DFT results

With mBJ, we obtain for Cs2AcLaTeS3 [Pm] (on the lattice of Cs2AcLaSeS3) a calculated lowest direct band-gap energy E$_{dir}$ of 2.727 eV.